Task: estimate the PBEsol on HSE06 geometries result for N on O's site next to Sr on Hf's site in HfO2 (Pca21) (charge 0, spin 1/2, on the O site with 3 Hf at a mean 2.10 Å, about C1 symmetry, nucleus: Hf with 7 O at 2.02 to 2.34 Å, 2.97 Å from the atom with the most spin) (remark: the electron may be partly the host's own; the isotropic part lacks core polarization).
Answer: ¹⁷⁷Hf isotropic hyperfine parameter a_iso 12.9 MHz and dipolar ¹⁷⁷Hf hyperfine coupling constant T (A∥ = a_iso + 2T) 2.08 MHz